Simulation summary

| Formula | Space group | System | Method | Remark | Effective mass of electrons [m_e] |
|---|---|---|---|---|---|
| AgAu3Bi4O8 | Imm2 | - | HLE17 | - | 0.53 |
| NaSbO$_{3}$ | Cmcm | uniaxially strained by +2% along [010], zero transverse strain | DFT-PBEsol | - | 0.50 |
| Ti5Pt4NiGe5 | R3m | - | revTPSS | - | 1.98 |
| PbSrH$_{2}$O$_{2}$ClBr | P3m1 | +1.6% [11$\bar{2}$0] uniaxial strain | GLLB-SC | - | 0.61 |
| GaCa$_{2}$AgTe$_{4}$ | I$\bar{4}$2m | - | AK13 | doubtful | 0.99 |
| C$_{2}$Cl$_{16}$Si$_{6}$ | P$\bar{1}$ | P = 3 GPa | r2SCAN+D3(BJ) | - | 1.02 |
| ordered Zn$_{0.75}$Hg$_{0.25}$Se | Pmm2 | - | hybrid DFT (HSE06) | - | 0.11 |
| AlCsTe$_{2}$ | Ama2 | - | DFT (r2SCAN) | - | 0.68 |
| BiO$_{2}$ | C2/c | +3% (001) biaxial strain | DFT-PBEsol | - | 0.56 |
| SnK$_{2}$MgS$_{4}$ | P$\bar{4}$2m | - | DFT (LDA) | - | 0.31 |
| γ-Ge$_{3}$N$_{4}$ | Fd$\bar{3}$m | -0.8% (110) biaxial strain | DFT-PBEsol | - | 0.37 |
| rhombohedral Al$_{4}$C$_{3}$ | - | sheared by +1.12% between the [0001] and [11$\bar{2}$0] axes | DFT-PBEsol | doubtful | 0.35 |
| Rb3Na3Cd6AsP5 | P31m | - | DFT (r2SCAN) | - | 0.08 |
| Li$_{5}$NCl$_{2}$ | Immm | - | DFT-PBEsol | - | 0.43 |
| C$_{2}$I$_{4}$ | P2$_{1}$/c | P = 2 GPa | rev-vdW-DF2 | - | 0.75 |
| Sc$_{3}$Ra$_{2}$BaSi$_{3}$H$_{3}$ | R3 | - | rMS-RPBEl | - | 1.18 |
| y-Y$_{2}$Si$_{2}$O$_{7}$ | - | - | DFT (r2SCAN) | - | 0.49 |
| Na4TeO5 | I4 | +1% biaxial strain in the (110) plane, other dimensions held | DFT-PBEsol | - | 0.46 |
| CO$_{2}$ | R$\bar{3}$c | P = 0.5 GPa | r2SCAN+D3(BJ) | - | 0.70 |
| NbReSe4 | Pm | - | PBEsol+SOC | doubtful | 0.61 |
| LaBaO$_{6}$I | P312 | - | DFT-PBEsol | - | 0.63 |
| SnCdAg$_{2}$Se$_{2}$Te$_{2}$ | C2 | - | hybrid DFT (HSE06) | - | 0.08 |
| C$_{6}$H$_{6}$S$_{6}$ | P2$_{1}$/c | uniaxially strained by +2.4% along [010], zero transverse strain | rVV10 | - | 1.59 |
| KAgCdS2 | P2/c | - | DFT (LDA) | - | 0.39 |